First-principles data

compound, symmetry, theory, ρλ along the worst axis [×10⁻¹⁶ Ω m²]
monoclinic lanthanum magnesium germanide (La3Mg2Ge4), C2/m, DFT (r2SCAN), 76.0
BaCu2In, P63/mmc, DFT (r2SCAN), 45.6
tetragonal YbB2C, P42/mbc, DFT (r2SCAN), 64.5
La2Ni2In, Pbam, DFT (r2SCAN), 34.8
monoclinic molybdenum manganese boride (Mo3MnB4), Pm, DFT (r2SCAN), 24.4
orthorhombic Ti-Cu-Ga compound Ti2CuGa3, Fmmm, DFT (r2SCAN), 47.6
Sc5CSe4, I4/mmm, DFT (r2SCAN), 121
triclinic Nb-V-W compound Nb2V4W5, P-1, DFT (r2SCAN), 10.2
TaNbMo14, Cmmm, DFT (r2SCAN), 8.13
hexagonal Sc-Pd-Pt-In compound Sc3Pd2PtIn3, P-62m, DFT (r2SCAN), 21.0
orthorhombic Sc-Mg-Ni compound Sc6MgNi2, Immm, DFT (r2SCAN), 35.9
Mg4AgAu5, P4/mmm, DFT (r2SCAN), 11.6